Calculated properties

- germanium-doped wurtzite ZnO (4.17% of the cation sites) with 4.17% compensating cation vacancies, fully relaxed, single Zn₄₄Ge₂O₄₈ SQS: r2SCAN+rVV10 mean wurtzite u value 0.3814